compound & space group & case & theory & remark & binding energy (positive for attraction) [eV] \\
\hline
copper & Fm-3m & pair of substitutional magnesium (replacing copper) and interstitial carbon atoms, 108-site cell, d$_{pair}$ = 2.12 Å, 4 host neighbors in common, CN(C–Cu) = 5 & r²SCAN & not checked against measurements; may not be converged with the k-mesh & -0.031 \\